Compound; Space group; Case; Theory; Remark; Formation energy with Fermi level in mid gap [eV]
monoclinic ordered Zr₀.₅Ti₀.₅O₂; P2/c, No. 13; nitrogen incorporated on the oxygen sublattice, Wyckoff position 4g (0.26, 0.44, 0.99), chemical potential limit giving the lowest defect formation energy; r2SCAN with HSE06 band edges; further charges may be stable; 1.98